Calculated properties

Calculations on the reaction NH2* + H* → NH3(g) (recombinative desorption) at two neighbouring top atoms (Ga-NH2 and Ga-H) on biaxially strained (−3.0%) GaN(0001) with H termination outside the reaction site (H-covered to 0.75 monolayer, 0.99 nm² periodic surface cell) with r2SCAN+rVV10 (remark: the surface rearranged as it relaxed) yield a N-H distance at the transition state (a bond that the reaction forms) of 1.40 Å, a Ga-H distance at the transition state (a bond that the reaction breaks) of 1.83 Å, a Ga-N distance at the transition state (a bond that the reaction breaks) of 1.94 Å and a lower bound on the transition state's imaginary frequency of 1218 cm-1.